DFT results

Formula, Space group, Case, Method, Ionization potential (IP) [eV]
Cu₂ZnSiSe₂S₂(001), No. 5, "a half-occupied layer of Zn termination above Se, from the bulk band edges", r2SCAN, 5.13